Compound; Case; Theory; Remark; Result
methylated amorphous SiO2 (a model of SiOCH), with 2.8 Si-CH3 and 1.4 OH per nm²; "reaction O-[C3H9Si]* + TaCl5 → O-TaCl4* + [C3H9Si]Cl at a full inhibitor layer of (dimethylamino)trimethylsilane (bound by SiMe3(NMe2) + H* → SiC3H9* + C2H7N; 0.7 per nm²), 1.45 nm² cell"; r2SCAN+rVV10; "one patch of a glass that a learned potential made; the slab may have a lower form"; "d(Si–Cl) of the reacting pair at the TS 2.51 Å; d(Ta–O) of the reacting pair at the TS 2.13 Å; d(Si–O) of the reacting pair at the TS 2.31 Å; d(Ta–Cl) of the reacting pair at the TS 2.43 Å"
amorphous TiO2 with 4.1 OH per nm²; "reaction O-[C4H12NSi]* + HfCl4 → O-HfCl3* + [C4H12NSi]Cl* at a full inhibitor layer of bis(dimethylamino)dimethylsilane (bound by SiMe2(NMe2)2 + H* → SiC4H12N* + C2H7N; 2.0 per nm²), less one molecule per cell,, 1.46 nm² cell"; r2SCAN+rVV10; one patch of a glass that a learned potential made; "d(Si–Cl) of the reacting pair at the TS 2.34 Å; d(Hf–O) of the reacting pair at the TS 2.05 Å; d(Si–O) of the reacting pair at the TS 2.08 Å; d(Hf–Cl) of the reacting pair at the TS 2.64 Å"